DFT results

substitutional P on the Ru site in amorphous Ru80P20, mean over sites by PBEsol on r2SCAN geometries (remark: the same calculation in r2SCAN missed its lab check; a learned potential made the glass; some hops differ from the host atom's; sites were chosen for an easy hop of the host's atom) => ΔQ relative to Ru self-diffusion (ΔE_m − E_b, vacancy mechanism, E_b > 0 for attraction) -0.30 eV